Au2Ga2SeS3 [Cm] / r2SCAN+D3(BJ) / formation energy per atom: -0.5 eV/atom
Ag1 Bi1 Cd1 [P63mc, hexagonal] / PBEsol / formation energy per atom: 0.1 eV/atom